First-principles data

| crystal | space group | theory | remark | highest polar longitudinal frequency [cm-1] |
|---|---|---|---|---|
| Y2TeO6 | #19 | r2SCAN | - | 767 |
| GaO (gallium monoxide) | #92 | r2SCAN | - | 774 |
| neodymium nickel aluminum sulfide Nd3NiAlS7 | #173 | r2SCAN and HSE06 | - | 495 |
| NaSrP | P-62m | r2SCAN and r2SCAN+rVV10 | - | 291 |
| CaYAl3O7 | Cmm2 | r2SCAN | has imaginary modes | 968 |
| II-Nb2Ni4O9 | - | r2SCAN+U and HSE06 | - | 868 |
| CaSiTeO6 | #149 | r2SCAN | - | 827 |
| erbium copper iron oxide ErCu3Fe4O12 | #204 | r2SCAN+U and PBEsol+U | - | 614 |
| BaLa2Sc2O7 | P42/mnm | r2SCAN | - | 695 |
| tin niobium oxide SnNbO4 | #8 | r2SCAN | - | 863 |
| ordered W0.5Mo0.5S2 | #164 | r2SCAN and r2SCAN+rVV10 | - | 472 |
| Ag2AsPS4 | #1 | r2SCAN and r2SCAN+rVV10 | - | 499 |
| SrS3 | P-421m | r2SCAN | - | 471 |
| yttrium rhodium fluoride YRhF6 | #148 | r2SCAN | - | 631 |
| CoAg2Ba2O2Se2 | #139 | r2SCAN and PBEsol+U | - | 394 |
| BaCu(SeO3)2 | P21/c | r2SCAN and HSE06 | - | 851 |
| potassium iron selenide KFe2Se3 | #63 | r2SCAN and HSE06 | - | 314 |
| Ag2Al2Te3S | C2 | r2SCAN and r2SCAN+rVV10 | - | 434 |
| scandium iridium oxide Sc6IrO12 | #148 | r2SCAN and HSE06 | - | 770 |
| SrSi7P10 | #1 | r2SCAN | - | 537 |
| scheelite-type europium(II) molybdate | - | PBEsol+U | - | 895 |
| tetragonal cesium azide | - | r2SCAN | - | 2143 |
| Hf3GeO8 | #215 | r2SCAN | - | 771 |
| hexagonal lanthanum oxide | - | r2SCAN | - | 558 |
| CuSr2O2Cl | #166 | r2SCAN | - | 694 |
| Pb2CrO5 (basic lead chromate) | #12 | r2SCAN | - | 956 |
| Rb2Mo3O10 (rubidium trimolybdate) | #15 | r2SCAN | - | 986 |
| Ba2Si3O8 | P21 | r2SCAN | - | 1163 |
| RbAuF4 (rubidium tetrafluoroaurate) | #140 | r2SCAN | - | 632 |
| MnSb2O6 (manganese antimonate) | #162 | r2SCAN+U and HSE06 | - | 709 |
| SrHfO3 (strontium hafnate) | #127 | r2SCAN | - | 733 |
| calcium gallium phosphide Ca3Ga2P4 | #58 | r2SCAN | - | 379 |